DFT results

Q: What does N12 give for Sc₂O₂ClBr in Pmm2?
A: The mean electronic dielectric constant ε∞ is 3.735 and the orientationally averaged refractive index in the long-wavelength limit is 1.933.

Q: What does DFT-r2SCAN give for Pt substituting for Ni in ZrFeNi4 in F-43m (1 in 16)?
A: The DOS near EF (about ±0.4 eV) is 0.832 states/eV per atom, the DOS spin polarization near EF is -53.71 % and the maximum local spin moment is 3.211 Bohr magnetons.

Q: What does r2SCAN+D3(BJ) give for HfZrV₂Se₈ in C2/m?
A: The net magnetic moment μ is 0.19 μB/atom.

Q: What does DFT-PBEsol give for a neutral vacancy on the Pd sublattice (next to 4 Pd and 8 Pt) in IrPt₄Pd₃ in C2/m (32-atom simulation cell, with respect to the elemental phases)?
A: The E_f is 1.27 eV.

Task: estimate the GAM result for YbHg₂(11-20) in P6/mmm (slab thickness = 9.7 Å) (remark: doubtful).
Answer: DOS near EF (about ±0.2 eV) 0.656 states/eV per atom

Q: What does BEEF-vdW give for VCr₆ in C2/m?
A: The atomic volume is 11.8 Å³/atom.

Q: What does DFT-PBEsol give for Ag₂Al₂SSe₃ in C2?
A: The enthalpy of formation is -0.62 eV/atom.

Task: estimate the SevenNet-0 (machine-learned potential) result for the (110) surface of ZrAu2Ga in Fm-3m (9.3 Å film).
Answer: specific surface energy 0.73 J m-2

Q: What does DFT-r2SCAN give for a Mg atom occupying an Ag lattice site in AgCu₈ in I4/mmm (1 of 5 replaced)?
A: The ΔE_sub is -0.66 eV.

Task: estimate the DFT-HSE06 result for a neutral vacancy on the Lu sublattice (17-fold site) in Lu₅Si₃O in Fmmm (supercell size: 36 atoms).
Answer: DOS near EF (about ±0.4 eV) 0.337 states/eV per atom

Task: estimate the PBEsol+DMFT result for a neutral Ga-on-Ti antisite in TiMnCoGa in F-43m (32-atom cell).
Answer: largest local d moment surviving at long times in the paramagnet 2.241 Bohr magnetons and largest instantaneous d-shell magnetic moment 2.787 Bohr magnetons

Q: What does PBEsol+DMFT give for the (100) surface of VW in Cmmm (10.7 Å film)?
A: The largest local d moment surviving at long times in the paramagnet is 1.512 Bohr magnetons, the largest instantaneous d-shell magnetic moment is 2.381 Bohr magnetons and the quasiparticle mass renormalization is 1.763.

Q: What does PBEsol+DMFT give for Fe substituting for Co (next to 9 Co and 3 Ru) in Ru2Co5Ni3 in P3m1 (20% Fe)?
A: The largest local d moment surviving at long times in the paramagnet is 1.049 Bohr magnetons and the largest instantaneous d-shell magnetic moment is 1.971 Bohr magnetons.

Q: What does DFT-HSE06 give for beta-magnesium molybdate (remark: doubtful: it includes the strain energy of another functional's geometry)?
A: The enthalpy of formation is -2.36 eV/atom.
Experimentally, it has a formation enthalpy of -329.9 kcal/mol (298 K).

Q: What does DFT-HSE06 give for Mo3B2 in P4/mbm?
A: The DOS near EF (about ±0.4 eV) is 0.404 states/eV per atom.

Q: What does BLYP give for Ba₂ZnAl₇ in P-4m2?
A: The DOS near EF (about ±0.4 eV) is 0.306 states/eV per atom.

Task: estimate the DFT (LDA) result for mercury(II) selenide(110) in Pmn2₁ (slab thickness = 7.8 Å) (remark: doubtful: it includes the strain energy of another functional's geometry).
Answer: specific surface energy 0.14 J m-2

Q: What does vdW-DF3-opt1 give for Hf₂Ru(110) in P4/mmm (slab thickness = 6.8 Å) (remark: doubtful: it includes the strain energy of another functional's geometry)?
A: The specific surface energy is 2.17 J m-2.

Task: estimate the DFT-r2SCAN result for Ta₂MoGa₂(100) in P4/mbm (slab thickness = 10.0 Å).
Answer: DOS near EF (about ±0.2 eV) 0.626 states/eV per atom

Task: estimate the DFT-r2SCAN result for a neutral vacancy on the Cr sublattice in Hf₂CrMn₃ in R-3m (supercell size: 24 atoms) (remark: doubtful).
Answer: DOS near EF (about ±0.4 eV) 0.805 states/eV per atom, DOS spin polarization near EF -19.96 %, total spin magnetic moment of the cell 15.14 Bohr magnetons and maximum local spin moment 2.294 Bohr magnetons

Task: estimate the DFT-HSE06 result for Fe₁₃Si₂(100) in C2/m (slab thickness = 11.3 Å).
Answer: net magnetic moment μ 2.39 μB/atom

Q: What does DFT-r2SCAN give for ZrTa₃Ga₂(110) in Fmm2 (slab thickness = 6.7 Å)?
A: The calculated band gap is 0.00 eV.

Q: What does DFT-PBEsol give for NbCo in Pmma?
A: The calculated band gap is 0.00 eV.

Q: What does PET-OMat-S (machine-learned potential) give for Sr₂Ir₂CuSi₃(010) in Amm2 (slab thickness = 10.5 Å)?
A: The specific surface energy is 1.11 J m-2.